Hf2TaAgCd (I4mm, no. 107)
functional: DFT-r2SCAN
E_f: -0.03 eV/atom

ThHgAsP (P3m1, no. 156)
functional: DFT-HSE06
E_f: -0.74 eV/atom

URh2B2C (I4/mmm, no. 139)
functional: DFT-r2SCAN
E_f: -0.56 eV/atom

CuNbO3F (P-1)
functional: DFT-r2SCAN
E_f: -2.29 eV/atom

CaThTa2O8 (C2, no. 5)
functional: DFT-r2SCAN
E_f: -3.49 eV/atom

ZrTi2O6 (Imma, no. 74)
functional: DFT-r2SCAN
E_f: -3.42 eV/atom

Cs2Te (Pnma, no. 62)
functional: r2SCAN+rVV10
E_f: -1.26 eV/atom
experiment: formation enthalpy -361.42 kJ/mol (solution calorimetry)

LaZn3P3 (P63/mmc, no. 194)
functional: DFT-r2SCAN
E_f: -0.75 eV/atom